{"compound": "(100)-oriented Hf5N4 surface", "space_group": "I4/m, tetragonal", "system": "film thickness 7.1 Å", "method": "HSE06", "density of states within about 0.2 eV of the Fermi level [states/eV per atom]": 0.420}
{"compound": "Fe2Ge", "system": "(110) thin film, around 11 Å in thickness", "method": "LDA", "density of states within about 0.2 eV of the Fermi level [states/eV per atom]": 0.771, "spin polarisation near the Fermi level [%]": -32.55, "largest spin moment on one atom [μB]": 2.288}
{"compound": "(110)-oriented MgRhCuSn surface", "space_group": "F-43m, cubic", "system": "film thickness 4.4 Å", "method": "vdW-DF-cx", "remark": "doubtful", "density of states within about 0.2 eV of the Fermi level [states/eV per atom]": 0.587}
{"compound": "(0001)-oriented Cu6Al surface", "space_group": "R-3m, rhombohedral", "system": "film thickness 14.3 Å", "method": "BEEF-vdW", "density of states within about 0.2 eV of the Fermi level [states/eV per atom]": 0.333}
{"compound": "InGa2B2Sb5", "space_group": "R3m, rhombohedral", "method": "optPBE-vdW", "density of states within about 0.2 eV of the Fermi level [states/eV per atom]": 0.103}
{"compound": "Ba2Zn2Al", "space_group": "C2/m", "system": "(010) surface, 9.9 Å film", "method": "PBEsol", "density of states within about 0.2 eV of the Fermi level [states/eV per atom]": 0.770}
{"compound": "(100)-oriented Hf2Ge surface", "space_group": "I4/mcm, tetragonal", "system": "film thickness 13.1 Å", "method": "optPBE-vdW", "density of states within about 0.2 eV of the Fermi level [states/eV per atom]": 0.697}
{"compound": "TaPd", "space_group": "P4/mmm", "method": "PBEsol", "density of states within about 0.2 eV of the Fermi level [states/eV per atom]": 0.745, "mean Fermi velocity [10⁵ m/s]": 5.417}
{"compound": "(110)-oriented Mg4La5Al surface", "space_group": "P4/mmm, tetragonal", "system": "film thickness 5.5 Å", "method": "HSE06", "density of states within about 0.2 eV of the Fermi level [states/eV per atom]": 1.068}
{"compound": "(010)-oriented ScHfAg surface", "space_group": "Pnma, orthorhombic", "system": "film thickness 9.5 Å", "method": "r2SCAN", "density of states within about 0.2 eV of the Fermi level [states/eV per atom]": 1.005}
{"compound": "MgYPd4Sn2", "space_group": "R-3m", "method": "optPBE-vdW", "density of states within about 0.2 eV of the Fermi level [states/eV per atom]": 0.407}
{"compound": "MgMn2Rh3", "space_group": "P4/mmm, tetragonal", "method": "PBEsol", "density of states within about 0.2 eV of the Fermi level [states/eV per atom]": 0.812, "spin polarisation near the Fermi level [%]": 71.92, "shear modulus (Hill average) [GPa]": 74.43, "Young's modulus (Hill average) [GPa]": 195.2, "elastic constant C11 [GPa]": 249.8, "elastic constant C12 [GPa]": 141.4}
{"compound": "(010)-oriented Ti2NbMo3 surface", "space_group": "Amm2, orthorhombic", "system": "film thickness 8.7 Å", "method": "PBEsol", "density of states within about 0.2 eV of the Fermi level [states/eV per atom]": 1.271}
{"compound": "SrMgZn2Si2", "space_group": "P-3m1, trigonal", "method": "HSE06", "density of states within about 0.2 eV of the Fermi level [states/eV per atom]": 0.084}
{"compound": "(110)-oriented CsFe2Se3 surface", "space_group": "Cmcm, orthorhombic", "system": "film thickness 7.4 Å", "method": "r2SCAN", "density of states within about 0.2 eV of the Fermi level [states/eV per atom]": 0.510, "spin polarisation near the Fermi level [%]": 90.66, "largest spin moment on one atom [μB]": 2.323}
{"compound": "(10-10)-oriented YCuZn surface", "space_group": "P-62m, hexagonal", "system": "film thickness 18.3 Å", "method": "vdW-DF2", "density of states within about 0.2 eV of the Fermi level [states/eV per atom]": 0.893}
{"compound": "Pd8Cu", "system": "(110) thin film, around 12 Å thick, {100} surface in the parent cubic setting, substitutional Ni on the outermost Pd sites", "method": "mBEEF", "density of states within about 0.2 eV of the Fermi level [states/eV per atom]": 0.842, "spin polarisation near the Fermi level [%]": -49.63, "largest spin moment on one atom [μB]": 1.143}
{"compound": "(100)-oriented Ti2Ni surface", "space_group": "I4/mmm, tetragonal", "system": "film thickness 13.4 Å", "method": "LDA", "density of states within about 0.2 eV of the Fermi level [states/eV per atom]": 1.055}
{"compound": "(110)-oriented Ta4Mn surface", "space_group": "I4/m, tetragonal", "system": "film thickness 5.1 Å", "method": "PBEsol", "density of states within about 0.2 eV of the Fermi level [states/eV per atom]": 1.166}
{"compound": "(100)-oriented MnGe2 surface", "space_group": "I4/mcm, tetragonal", "system": "film thickness 11.7 Å", "method": "r2SCAN+rVV10", "density of states within about 0.2 eV of the Fermi level [states/eV per atom]": 0.481, "spin polarisation near the Fermi level [%]": -17.19, "largest spin moment on one atom [μB]": 3.614}
{"compound": "(001)-oriented MgFe4Sn6 surface", "space_group": "I-42m, tetragonal", "system": "film thickness 9.5 Å", "method": "HSE06", "density of states within about 0.2 eV of the Fermi level [states/eV per atom]": 0.238, "largest spin moment on one atom [μB]": 3.037}
{"compound": "(001)-oriented CaNi4Si6 surface", "space_group": "I-42m, tetragonal", "system": "film thickness 8.4 Å", "method": "PBEsol", "remark": "doubtful", "density of states within about 0.2 eV of the Fermi level [states/eV per atom]": 0.444}
{"compound": "(110)-oriented Sc5Co4Pd surface", "space_group": "P4/mmm, tetragonal", "system": "film thickness 4.3 Å", "method": "HSE06", "density of states within about 0.2 eV of the Fermi level [states/eV per atom]": 0.613}
{"compound": "GaSn2Bi", "space_group": "I-42d, tetragonal", "method": "WC", "density of states within about 0.2 eV of the Fermi level [states/eV per atom]": 0.122}